Calculated properties

Al₂O₃ (amorphous, 7.2 surface OH per nm²), surface O atom (bonded to 2 Al; accepting an H bond from N; 2.3 Å below the adsorbate-free surface's top heavy atom) beside reacted Hf(NEtMe)4 (turned into C12H33HfN4 (with H from the slab, on O)), at a coverage of 0.45/nm² by r²SCAN+rVV10 (remark: one small patch, and a learned potential made the glass; the surface is metastable, as it has a lower form; other products may be lower) → shortest bond length O-Al 1.74 Å, longest bond length O-Al 1.77 Å, hydrogen-bond length from H to its acceptor (accepted from N) 1.81 Å